Simulation summary

CaGeO3 [P-1], native O interstitial, under the most favorable growth conditions for the defect
functional: r2SCAN with HSE06 band edges
formation energy (EF = Eg/2): 2.33 eV

LaRh2Si2N [I4/mmm], (101) surface, ending in half a plane of La over Rh
functional: r²SCAN
average surface stress (fxx + fyy)/2 (positive in tension): 0.6 N/m